## lithium metaarsenite (LiAsO2) (R-3m), lattice fixed to that of LiSbO2
PBE0@PBE results
calculated smallest direct gap: 3.292 eV

## indium gallium aluminum oxide InGaAl2O6 (Cm)
PBE+D2 results
calculated smallest direct gap: 2.926 eV

## GaAl2P3 (P3m1)
MACE-MPA-0 (machine-learned potential) results
lowest optical phonon at the zone centre (negative if imaginary): 82.70 cm⁻¹

## intermetallic AuNiPdSn (P3m1), under biaxial strain of -1.2% in the (11-20) plane
GGA-PBEsol results
volume: 17.6 Å³/atom